At the r2SCAN with spin–orbit coupling level, holes in SnZnTeO6 (P321, no. 150) (remark: The holes are so heavy that they may hop rather than move in bands, which the calculation assumes) shows a Seebeck coefficient (1e+18 cm⁻³ doping, 900 K) of 868 uV/K, a Seebeck coefficient (1e+19 cm⁻³ doping, 900 K) of 670 uV/K, a Seebeck coefficient (1e+20 cm⁻³ doping, 900 K) of 471 uV/K and a Seebeck coefficient (1e+21 cm⁻³ doping, 900 K) of 273 uV/K.

At the HSE06 level, holes in Sm2SCl4 (C2/c) shows a Seebeck coefficient (1e+18 cm⁻³ doping, 900 K) of 795 uV/K, a Seebeck coefficient (1e+19 cm⁻³ doping, 900 K) of 597 uV/K, a Seebeck coefficient (1e+20 cm⁻³ doping, 900 K) of 398 uV/K and a Seebeck coefficient (1e+21 cm⁻³ doping, 900 K) of 199 uV/K.

At the r2SCAN with spin–orbit coupling level, n-type conduction in Rh5Mg2GeB2 (P4/mbm, no. 127) (remark: The undoped crystal's own electrons and holes change the coefficient by 10 μV/K or more up to 10²¹ per cm³ at 300 K, up to 10²¹ at 600 K and up to 10²¹ at 900 K, and the second set's often at heavier doping and lower temperature too. Those values, of which some even have their sign reversed, hang on the overlap, and on giving electrons and holes the same relaxation time. r2SCAN can close a real gap) shows a Seebeck coefficient (1e+18 cm⁻³ doping, 900 K) of 28 uV/K, a Seebeck coefficient (1e+19 cm⁻³ doping, 900 K) of 28 uV/K, a Seebeck coefficient (1e+20 cm⁻³ doping, 900 K) of 27 uV/K and a Seebeck coefficient (1e+21 cm⁻³ doping, 900 K) of 18 uV/K.

At the HSE06 with spin–orbit coupling level, n-type conduction in CsS3 (P-1, no. 2) shows a Seebeck coefficient (1e+18 cm⁻³ doping, 900 K) of -705 uV/K, a Seebeck coefficient (1e+19 cm⁻³ doping, 900 K) of -507 uV/K, a Seebeck coefficient (1e+20 cm⁻³ doping, 900 K) of -310 uV/K and a Seebeck coefficient (1e+21 cm⁻³ doping, 900 K) of -132 uV/K.

According to r2SCAN with spin–orbit coupling, holes in proustite (Ag3AsS3) has a Seebeck coefficient (1e+18 cm⁻³ doping, 900 K) of 572 uV/K, a Seebeck coefficient (1e+19 cm⁻³ doping, 900 K) of 376 uV/K, a Seebeck coefficient (1e+20 cm⁻³ doping, 900 K) of 190 uV/K and a Seebeck coefficient (1e+21 cm⁻³ doping, 900 K) of 52 uV/K.

At the HSE06 with spin–orbit coupling level, holes in HfLa2O5 (C2/c, no. 15) shows a Seebeck coefficient (1e+18 cm⁻³ doping, 900 K) of 825 uV/K, a Seebeck coefficient (1e+19 cm⁻³ doping, 900 K) of 627 uV/K, a Seebeck coefficient (1e+20 cm⁻³ doping, 900 K) of 428 uV/K and a Seebeck coefficient (1e+21 cm⁻³ doping, 900 K) of 230 uV/K.

According to HSE06 with spin–orbit coupling, n-type conduction in SrHCl (P4/nmm, no. 129) has a Seebeck coefficient (1e+18 cm⁻³ doping, 900 K) of -560 uV/K, a Seebeck coefficient (1e+19 cm⁻³ doping, 900 K) of -363 uV/K and a Seebeck coefficient (1e+20 cm⁻³ doping, 900 K) of -178 uV/K.

According to r2SCAN with spin–orbit coupling, holes in ZrNa2Se3 (C2/m, no. 12) has a Seebeck coefficient (1e+18 cm⁻³ doping, 900 K) of 676 uV/K, a Seebeck coefficient (1e+19 cm⁻³ doping, 900 K) of 479 uV/K, a Seebeck coefficient (1e+20 cm⁻³ doping, 900 K) of 289 uV/K and a Seebeck coefficient (1e+21 cm⁻³ doping, 900 K) of 135 uV/K.

At the r2SCAN with spin–orbit coupling level, electrons in C10H16Ag2I4N4 (P-1) shows a Seebeck coefficient (1e+18 cm⁻³ doping, 900 K) of -711 uV/K, a Seebeck coefficient (1e+19 cm⁻³ doping, 900 K) of -513 uV/K, a Seebeck coefficient (1e+20 cm⁻³ doping, 900 K) of -314 uV/K and a Seebeck coefficient (1e+21 cm⁻³ doping, 900 K) of -116 uV/K.

At the r2SCAN with spin–orbit coupling level, n-type conduction in Tl2SiS3 (P-1, no. 2) shows a Seebeck coefficient (1e+18 cm⁻³ doping, 900 K) of -710 uV/K, a Seebeck coefficient (1e+19 cm⁻³ doping, 900 K) of -512 uV/K, a Seebeck coefficient (1e+20 cm⁻³ doping, 900 K) of -314 uV/K and a Seebeck coefficient (1e+21 cm⁻³ doping, 900 K) of -124 uV/K.

According to HSE06 with spin–orbit coupling, holes in rhombohedral alite (Ca3SiO5) has a Seebeck coefficient (1e+18 cm⁻³ doping, 900 K) of 744 uV/K, a Seebeck coefficient (1e+19 cm⁻³ doping, 900 K) of 545 uV/K, a Seebeck coefficient (1e+20 cm⁻³ doping, 900 K) of 346 uV/K and a Seebeck coefficient (1e+21 cm⁻³ doping, 900 K) of 136 uV/K.

According to r2SCAN with spin–orbit coupling, n-type conduction in La2H5 (I4_1/amd, no. 141) (remark: The undoped crystal's own electrons and holes change the coefficient by 10 μV/K or more up to 10²¹ per cm³ at 300 K, up to 10²¹ at 600 K and up to 10²¹ at 900 K, and the second set's often at heavier doping and lower temperature too. Those values hang on the overlap, and on giving electrons and holes the same relaxation time. r2SCAN can close a real gap. HSE06 gives these bands no gap) has a Seebeck coefficient (1e+18 cm⁻³ doping, 900 K) of -15 uV/K, a Seebeck coefficient (1e+19 cm⁻³ doping, 900 K) of -15 uV/K, a Seebeck coefficient (1e+20 cm⁻³ doping, 900 K) of -15 uV/K and a Seebeck coefficient (1e+21 cm⁻³ doping, 900 K) of -18 uV/K.

According to HSE06 with spin–orbit coupling, holes in Ta2Li16ON8 (R-3, no. 148) has a Seebeck coefficient (1e+18 cm⁻³ doping, 900 K) of 852 uV/K, a Seebeck coefficient (1e+19 cm⁻³ doping, 900 K) of 654 uV/K, a Seebeck coefficient (1e+20 cm⁻³ doping, 900 K) of 456 uV/K and a Seebeck coefficient (1e+21 cm⁻³ doping, 900 K) of 257 uV/K.

According to HSE06 with spin–orbit coupling, n-type conduction in MoLaN3 (C2/c, no. 15) has a Seebeck coefficient (1e+18 cm⁻³ doping, 900 K) of -777 uV/K, a Seebeck coefficient (1e+19 cm⁻³ doping, 900 K) of -579 uV/K, a Seebeck coefficient (1e+20 cm⁻³ doping, 900 K) of -381 uV/K and a Seebeck coefficient (1e+21 cm⁻³ doping, 900 K) of -186 uV/K.

At the HSE06 with spin–orbit coupling level, n-type conduction in ZrSrGeO5 (C2/c, no. 15) shows a Seebeck coefficient (1e+18 cm⁻³ doping, 900 K) of -556 uV/K, a Seebeck coefficient (1e+19 cm⁻³ doping, 900 K) of -359 uV/K, a Seebeck coefficient (1e+20 cm⁻³ doping, 900 K) of -175 uV/K and a Seebeck coefficient (1e+21 cm⁻³ doping, 900 K) of -55 uV/K.

According to HSE06 with spin–orbit coupling, holes in ScSiSe3 (R-3, no. 148) has a Seebeck coefficient (1e+18 cm⁻³ doping, 900 K) of 786 uV/K, a Seebeck coefficient (1e+19 cm⁻³ doping, 900 K) of 588 uV/K, a Seebeck coefficient (1e+20 cm⁻³ doping, 900 K) of 389 uV/K and a Seebeck coefficient (1e+21 cm⁻³ doping, 900 K) of 190 uV/K.

At the r2SCAN with spin–orbit coupling level, holes in MoMgBa2O6 (Fm-3m, no. 225) shows a Seebeck coefficient (1e+18 cm⁻³ doping, 900 K) of 860 uV/K, a Seebeck coefficient (1e+19 cm⁻³ doping, 900 K) of 662 uV/K, a Seebeck coefficient (1e+20 cm⁻³ doping, 900 K) of 464 uV/K and a Seebeck coefficient (1e+21 cm⁻³ doping, 900 K) of 266 uV/K.

At the r2SCAN with spin–orbit coupling level, holes in Pd3P2Se6S2 (P-3m1) (remark: The undoped crystal's own electrons and holes change the coefficient by 10 μV/K or more up to 10¹⁸ per cm³ at 900 K, and the second set's often at heavier doping and lower temperature too. Those values hang on the gap, and on giving electrons and holes the same relaxation time. r2SCAN usually makes a gap too narrow. HSE06 gives these bands a gap of 2.07 eV) shows a Seebeck coefficient (1e+18 cm⁻³ doping, 900 K) of 720 uV/K, a Seebeck coefficient (1e+19 cm⁻³ doping, 900 K) of 550 uV/K, a Seebeck coefficient (1e+20 cm⁻³ doping, 900 K) of 354 uV/K and a Seebeck coefficient (1e+21 cm⁻³ doping, 900 K) of 170 uV/K.

At the HSE06 with spin–orbit coupling level, holes in VCu2RbS4 (Ama2, no. 40) shows a Seebeck coefficient (1e+18 cm⁻³ doping, 900 K) of 785 uV/K, a Seebeck coefficient (1e+19 cm⁻³ doping, 900 K) of 587 uV/K, a Seebeck coefficient (1e+20 cm⁻³ doping, 900 K) of 389 uV/K and a Seebeck coefficient (1e+21 cm⁻³ doping, 900 K) of 195 uV/K.

At the r2SCAN with spin–orbit coupling level, n-type conduction in perovskite HfCaS3 shows a Seebeck coefficient (1e+18 cm⁻³ doping, 900 K) of -715 uV/K, a Seebeck coefficient (1e+19 cm⁻³ doping, 900 K) of -517 uV/K, a Seebeck coefficient (1e+20 cm⁻³ doping, 900 K) of -321 uV/K and a Seebeck coefficient (1e+21 cm⁻³ doping, 900 K) of -134 uV/K.

According to r2SCAN with spin–orbit coupling, electrons in SnSiP3 (Pnma) (remark: The undoped crystal's own electrons and holes change the coefficient by 10 μV/K or more up to 10²¹ per cm³ at 300 K, up to 10²¹ at 600 K and up to 10²¹ at 900 K, and the second set's often at heavier doping and lower temperature too. Those values hang on the overlap, and on giving electrons and holes the same relaxation time. r2SCAN can close a real gap. HSE06 gives these bands no gap) has a Seebeck coefficient (1e+18 cm⁻³ doping, 900 K) of -4 uV/K, a Seebeck coefficient (1e+19 cm⁻³ doping, 900 K) of -4 uV/K, a Seebeck coefficient (1e+20 cm⁻³ doping, 900 K) of -3 uV/K and a Seebeck coefficient (1e+21 cm⁻³ doping, 900 K) of -1 uV/K.

At the r2SCAN with spin–orbit coupling level, holes in Ag2SrSiSe2S2 (C2, no. 5) (remark: The undoped crystal's own electrons and holes change the coefficient by 10 μV/K or more up to 10¹⁸ per cm³ at 900 K, and the second set's often at heavier doping and lower temperature too. Those values hang on the gap, and on giving electrons and holes the same relaxation time. r2SCAN usually makes a gap too narrow. HSE06 gives these bands a gap of 1.35 eV) shows a Seebeck coefficient (1e+18 cm⁻³ doping, 900 K) of 503 uV/K, a Seebeck coefficient (1e+19 cm⁻³ doping, 900 K) of 332 uV/K and a Seebeck coefficient (1e+20 cm⁻³ doping, 900 K) of 153 uV/K.

At the r2SCAN with spin–orbit coupling level, electrons in CaGa2Se2S2 (Cccm) shows a Seebeck coefficient (1e+18 cm⁻³ doping, 900 K) of -624 uV/K, a Seebeck coefficient (1e+19 cm⁻³ doping, 900 K) of -428 uV/K, a Seebeck coefficient (1e+20 cm⁻³ doping, 900 K) of -246 uV/K and a Seebeck coefficient (1e+21 cm⁻³ doping, 900 K) of -101 uV/K.

At the r2SCAN with spin–orbit coupling level, n-type conduction in Ca3Si9B36C (R3m, no. 160) shows a Seebeck coefficient (1e+18 cm⁻³ doping, 900 K) of -614 uV/K, a Seebeck coefficient (1e+19 cm⁻³ doping, 900 K) of -416 uV/K, a Seebeck coefficient (1e+20 cm⁻³ doping, 900 K) of -224 uV/K and a Seebeck coefficient (1e+21 cm⁻³ doping, 900 K) of -87 uV/K.

At the r2SCAN with spin–orbit coupling level, holes in tetragonal Rb2TeBr6 shows a Seebeck coefficient (1e+18 cm⁻³ doping, 900 K) of 749 uV/K, a Seebeck coefficient (1e+19 cm⁻³ doping, 900 K) of 550 uV/K, a Seebeck coefficient (1e+20 cm⁻³ doping, 900 K) of 351 uV/K and a Seebeck coefficient (1e+21 cm⁻³ doping, 900 K) of 145 uV/K.

According to HSE06 with spin–orbit coupling, holes in BaSe2S (P-421m) has a Seebeck coefficient (1e+18 cm⁻³ doping, 900 K) of 816 uV/K, a Seebeck coefficient (1e+19 cm⁻³ doping, 900 K) of 618 uV/K, a Seebeck coefficient (1e+20 cm⁻³ doping, 900 K) of 420 uV/K and a Seebeck coefficient (1e+21 cm⁻³ doping, 900 K) of 226 uV/K.

At the HSE06 with spin–orbit coupling level, holes in Sc2SiS (R-3m, no. 166) shows a Seebeck coefficient (1e+18 cm⁻³ doping, 900 K) of -12 uV/K, a Seebeck coefficient (1e+19 cm⁻³ doping, 900 K) of -12 uV/K, a Seebeck coefficient (1e+20 cm⁻³ doping, 900 K) of -12 uV/K and a Seebeck coefficient (1e+21 cm⁻³ doping, 900 K) of -8 uV/K.

According to HSE06 with spin–orbit coupling, n-type conduction in perovskite MgNaH3 has a Seebeck coefficient (1e+18 cm⁻³ doping, 900 K) of -640 uV/K, a Seebeck coefficient (1e+19 cm⁻³ doping, 900 K) of -444 uV/K, a Seebeck coefficient (1e+20 cm⁻³ doping, 900 K) of -265 uV/K and a Seebeck coefficient (1e+21 cm⁻³ doping, 900 K) of -147 uV/K.

At the HSE06 with spin–orbit coupling level, electrons in Rb3MgH5 (I4/mcm) shows a Seebeck coefficient (1e+18 cm⁻³ doping, 900 K) of -717 uV/K, a Seebeck coefficient (1e+19 cm⁻³ doping, 900 K) of -519 uV/K, a Seebeck coefficient (1e+20 cm⁻³ doping, 900 K) of -322 uV/K and a Seebeck coefficient (1e+21 cm⁻³ doping, 900 K) of -140 uV/K.

At the r2SCAN with spin–orbit coupling level, holes in CaSeF6 (R-3, no. 148) shows a Seebeck coefficient (1e+18 cm⁻³ doping, 900 K) of 819 uV/K, a Seebeck coefficient (1e+19 cm⁻³ doping, 900 K) of 621 uV/K, a Seebeck coefficient (1e+20 cm⁻³ doping, 900 K) of 422 uV/K and a Seebeck coefficient (1e+21 cm⁻³ doping, 900 K) of 222 uV/K.

According to HSE06 with spin–orbit coupling, holes in WBa2O5 (Pnma, no. 62) (remark: The holes are so heavy that they may hop rather than move in bands, which the calculation assumes) has a Seebeck coefficient (1e+18 cm⁻³ doping, 900 K) of 843 uV/K, a Seebeck coefficient (1e+19 cm⁻³ doping, 900 K) of 645 uV/K, a Seebeck coefficient (1e+20 cm⁻³ doping, 900 K) of 447 uV/K and a Seebeck coefficient (1e+21 cm⁻³ doping, 900 K) of 248 uV/K.

According to r2SCAN with spin–orbit coupling, holes in antifluorite Li2Te has a Seebeck coefficient (1e+18 cm⁻³ doping, 900 K) of 680 uV/K, a Seebeck coefficient (1e+19 cm⁻³ doping, 900 K) of 482 uV/K, a Seebeck coefficient (1e+20 cm⁻³ doping, 900 K) of 289 uV/K and a Seebeck coefficient (1e+21 cm⁻³ doping, 900 K) of 127 uV/K.